First-principles data

r2SCAN with independent particles and G0W0's gap gives Ta2O3Cl3 (space group P4/mmm) (gap: G0W0, wavelength: 444, thickness: 500) a linear absorption coefficient at a wavelength of 444 nm of 3.05 per μm, a maximum theoretical power conversion efficiency (PCE) of a solar absorber layer 500 nm thick of 3.3 % and a high-frequency dielectric constant ε∞ in the independent-particle approximation of 3.00.